indium gallium oxide (amorphous, 2 In per 1 Ga), O atom (bonded to 3 In and 1 Ga; 3.60 Å from the defect) at interstitial H (charge -1; as H on metal; nearest metals In at 1.8 Å, In at 2.2 Å, Ga at 2.3 Å, In at 2.6 Å and Ga at 3.5 Å) | r²SCAN (remark: such values missed their lab check; a learned potential made the glass; usually not the lowest form at this charge) | ¹⁷O NMR quadrupolar coupling parameter C_Q: -3.89 MHz | asymmetry ηQ of the quadrupole coupling tensor: 0.26
amorphous Ga-Zn oxide (Ga:Zn = 1:1), O atom (bonded to 1 Ga and 3 Zn; 3.53 Å from the defect) at interstitial H (charge -1; as a hydroxyl; nearest metals Ga at 2.4 Å, Zn at 2.4 Å, Zn at 2.7 Å, Zn at 3.1 Å and Zn at 3.2 Å) | r²SCAN (remark: such values missed their lab check; a learned potential made the glass; metals trap two of the electrons, and in HSE06 such forms are almost never as stable as charge +1; includes a lasting rearrangement of the glass) | ¹⁷O NMR quadrupolar coupling parameter C_Q: 4.30 MHz | asymmetry ηQ of the quadrupole coupling tensor: 0.36